According to LAK on r2SCAN geometries, an O atom (bonded to 1 In and 3 Zn; 3.88 Å from the defect) at an O vacancy holding two H (charge +2; as one H on metal and a hydroxyl; the missing O was bonded to 1 Ga and 2 Zn; nearest metals Ga at 2.1 Å, Zn at 2.2 Å, Zn at 2.5 Å, Zn at 3.3 Å and Ga at 3.9 Å) in low-density non-crystalline InGaZnO₄ (mass density 5.53 g/cm³) (remark: such values missed their lab check; a learned potential made the glass) has a ¹⁷O NMR quadrupolar coupling parameter C_Q of 1.81 MHz.